| Formula | Symmetry | Functional | Result |
|---|---|---|---|
| LiInW2O8 | C2/c | DFT (r2SCAN) | electrons per atom (filled shells, O 2p) 4.8; band centre from the valence band top (filled shells, O 2p) -2.25 eV |
| KNa2NpO4 | Fmmm | r2SCAN+U | electrons per atom (filled shells, O 2p) 4.8; band centre from the valence band top (filled shells, O 2p) -2.67 eV |
| LaO13Pb4Sb3 | R3m | DFT (r2SCAN) | electrons per atom (filled shells, Pb 6s) 1.8; band centre from the valence band top (filled shells, Pb 6s) -5.43 eV; electrons per atom (filled shells, Pb 6p) 1.0; band centre from the valence band top (filled shells, Pb 6p) -2.81 eV; electrons per atom (filled shells, La 5d) 1.1; band centre from the valence band top (filled shells, La 5d) -3.06 eV |
| AgBe2F6Rb | C2/c | DFT (r2SCAN) | electrons per atom (filled shells, Rb 4p) 5.9; band centre from the valence band top (filled shells, Rb 4p) -8.55 eV; electrons per atom (filled shells, Ag 4d) 10; band centre from the valence band top (filled shells, Ag 4d) -0.60 eV; electrons per atom (filled shells, F 2p) 5.7; band centre from the valence band top (filled shells, F 2p) -3.80 eV |
| Mg6RhSb2 | P-62m | DFT (r2SCAN) | electrons per atom (filled shells, Rh 4d) 9.1; band centre from the Fermi level (filled shells, Rh 4d) -1.92 eV; electrons per atom (filled shells, Sb 5s) 1.9; band centre from the Fermi level (filled shells, Sb 5s) -9.49 eV; electrons per atom (filled shells, Sb 5p) 4.8; band centre from the Fermi level (filled shells, Sb 5p) -2.77 eV |
| Rb2B4O5(OH)4·H2O | P-1 | DFT (r2SCAN) | electrons per atom (filled shells, O 2p) 5.0; band centre from the valence band top (filled shells, O 2p) -2.87 eV |
| Cl10K3NRe2 | I4/mmm | r2SCAN+rVV10 | electrons per atom (filled shells, K 3p) 6.0; band centre from the valence band top (filled shells, K 3p) -12.32 eV; electrons per atom (filled shells, Re 5d) 4.8; band centre from the valence band top (filled shells, Re 5d) -3.54 eV; electrons per atom (filled shells, N 2p) 3.6; band centre from the valence band top (filled shells, N 2p) -4.55 eV |
| C30H34P2S2 | P1 | r2SCAN+rVV10 | electrons per atom (filled shells, C 2p) 3.2; electrons per atom (filled shells, H 1s) 0.7; band centre from the valence band top (filled shells, H 1s) -5.57 eV; electrons per atom (filled shells, P 3p) 2.6; electrons per atom (filled shells, S 3p) 4.7; band centre from the valence band top (filled shells, S 3p) -1.44 eV |
| GaMg5Pd6 | Immm | DFT (r2SCAN) | electrons per atom (filled shells, Pd 4d) 9.6; band centre from the Fermi level (filled shells, Pd 4d) -3.33 eV; electrons per atom (filled shells, Ga 4s) 1.3; band centre from the Fermi level (filled shells, Ga 4s) -7.11 eV; electrons per atom (filled shells, Ga 4p) 2.7; band centre from the Fermi level (filled shells, Ga 4p) -3.42 eV |
| Ge3Rh4SnY2 | P-4m2 | DFT (r2SCAN) | electrons per atom (filled shells, Sn 5p) 2.6; band centre from the Fermi level (filled shells, Sn 5p) -3.78 eV; electrons per atom (filled shells, Ge 4s) 1.3; band centre from the Fermi level (filled shells, Ge 4s) -9.36 eV; electrons per atom (filled shells, Ge 4p) 2.8; band centre from the Fermi level (filled shells, Ge 4p) -3.67 eV |
| As4IrNi3Y2 | P-4m2 | DFT (r2SCAN) | electrons per atom (filled shells, As 4s) 1.6; band centre from the Fermi level (filled shells, As 4s) -12.32 eV; electrons per atom (filled shells, As 4p) 3.7; band centre from the Fermi level (filled shells, As 4p) -4.88 eV |
| Fr4Ca3Cl10 | I4/mmm | r2SCAN+rVV10 | electrons per atom (filled shells, Cl 3p) 5.8; band centre from the valence band top (filled shells, Cl 3p) -0.85 eV |
| FeO6Sb2 | P42/mnm | r2SCAN+U | electrons per atom (filled shells, O 2p) 5.1; band centre from the Fermi level (filled shells, O 2p) -4.68 eV |
| InMg3Pd12 | P4/mmm | DFT (r2SCAN) | electrons per atom (filled shells, Pd 4d) 9.4; band centre from the Fermi level (filled shells, Pd 4d) -2.55 eV; electrons per atom (filled shells, In 5s) 1.1; band centre from the Fermi level (filled shells, In 5s) -5.95 eV; electrons per atom (filled shells, In 5p) 1.9; band centre from the Fermi level (filled shells, In 5p) -3.67 eV |
| La8PdRh2Ru | P2/m | DFT (r2SCAN) | electrons per atom (filled shells, La 5d) 2.0; band centre from the Fermi level (filled shells, La 5d) -1.79 eV; electrons per atom (filled shells, La 4f) 0.2; band centre from the Fermi level (filled shells, La 4f) -2.11 eV; electrons per atom (filled shells, Ru 4d) 7.4; band centre from the Fermi level (filled shells, Ru 4d) -2.27 eV |
| Co5MoTi6 | Immm | DFT (r2SCAN) | electrons per atom (filled shells, Ti 3d) 2.9; band centre from the Fermi level (filled shells, Ti 3d) -2.19 eV; electrons per atom (filled shells, Mo 4d) 5.7; band centre from the Fermi level (filled shells, Mo 4d) -1.99 eV; electrons per atom (filled shells, Co 3d) 7.8; band centre from the Fermi level (filled shells, Co 3d) -2.48 eV |